Computed values

the •Ge≡Ge3 defect near the SiO$_2$/Ge(001) interface (1.1 Å into the Ge from interface 2, total charge 0, reaction: Ge• + H2O → Ge-OH + H) was studied in hybrid DFT (HSE06) (remark: one path at one site in one model; the released atom ends up bonded, not free; not checked against measurements), where its formation energy of the initial state from the neutral dangling bond and gas-phase H$_2$O equals -0.33 eV and its energy of the reaction-path end point relative to the neutral dangling bond and H$_2$O at infinite separation equals 0.87 eV.